| Formula | Symmetry | Case | Functional | Remark | Result |
|---|---|---|---|---|---|
| monoclinic ZrO2 | - | carbon–yttrium complex (C_{O}–Y_{Zr}), charge 0, spin 1/2, on the O site with 3 Zr at a mean 2.09 Å, about C1 symmetry, nucleus: O with 3 Zr at 2.04 to 2.15 Å, 2.74 Å from the atom with the most spin | r²SCAN on HSE06 geometries | the sign means little, as η is near 1 | quadrupolar coupling constant χ of oxygen-17 0.38 MHz |
| amorphous InGaZnO_x (In/Ga/Zn molar ratio 1/4/1) | - | O atom (bonded to 1 Ga and 2 Zn; 3.02 Å from the defect) at an O vacancy (charge +2; the missing O was bonded to 1 In, 1 Ga and 1 Zn; nearest metals Ga at 2.4 Å, Zn at 2.6 Å, In at 2.6 Å, Ga at 2.8 Å and Ga at 2.9 Å) | LAK on r²SCAN geometries | such values missed their lab check; a learned potential made the glass; the sign means little, as η is near 1 | oxygen-17 quadrupolar coupling C_Q -4.39 MHz |
| InN (000-1) face covered with adsorbed hydrogen | - | reaction Mg(C5H5)2(g) + H* → MgC5H5* + C5H6(g) (exchange with a surface group; the molecule's C atom bonds to the surface group's H atom, and the rest of the molecule stays on the surface) at a surface N atom, 3/4 ML H, 1.30 nm² supercell | r²SCAN+rVV10 | the saddle may be that of another motion | ΔZPE‡ (transition state minus adsorbed state) -0.04 eV; ZPE correction to the apparent activation barrier, measured from the separated reactants -0.05 eV |
| Ge-doped m-Hf0.75Zr0.25O2 (P21/c), 3.12 cat% Ge | - | zero stress, one Hf23Zr8GeO64 special quasirandom structure (SQS) | r²SCAN+rVV10 | not checked against measurements | energy difference from the polar Pca2_1 phase, E − E(Pca2_1) -39.1 meV per formula unit |
| ordered Hf0.5Zr0.5O2 | Pc | aluminum–silicon complex (Al_{Zr}–Si_{Hf}), polar orthorhombic phase, Hf and Zr in alternate (001) planes, charge 0, spin 1/2, about C1 symmetry, nucleus: Zr with 7 O at 2.03 to 2.33 Å, 3.58 Å from the atom with the most spin | PBEsol on HSE06 geometries | a lower, rearranged state exists; the isotropic part is numerically unsure by about 3 MHz; the isotropic part lacks core polarization | isotropic ⁹¹Zr HFCC 3.89 MHz |
| amorphous oxide of Ga and Zn in the atomic ratio 5:1 | - | Ga atom (bonded to 4 O; 3.95 Å from the defect) at an O vacancy holding one H (charge +1; as H on metal; the missing O was bonded to 3 Ga; nearest metals Ga at 1.8 Å, Ga at 1.8 Å, Ga at 2.0 Å, Zn at 2.9 Å and Ga at 3.0 Å) | LAK on r²SCAN geometries | such values missed their lab check; a learned potential made the glass | C_Q (e²qQ/h) of ⁷¹Ga 15.6 MHz |
| Be substituted at the W position in non-crystalline W4N | - | mean value over the sites sampled | DFT (r2SCAN) | not checked against measurements; a learned potential made the glass; sites were chosen for an easy hop of the host's atom | binding energy to a neighboring W vacancy (positive = attractive) -0.16 eV; energy barrier for hopping into an adjacent W vacancy 0.48 eV; vacancy-assisted diffusion activation energy measured from the W self-diffusion value (difference of migration barriers, less the binding to the vacancy) -0.16 eV |
| F_O substitutional defect in the TiN(001)/m-HfO2(010)/TiN(001) heterostructure with 7.5 O/nm² in excess | - | N = 9.4×10¹³ cm⁻², m-HfO2 site coordinated to 3 Hf, 4.5 Å from the electrode's outermost plane at interface 1 | LAK | one site in one model | defect-induced gain in Bader electrons of the electrode 0.39; QTAIM atomic charge of F -0.82 e |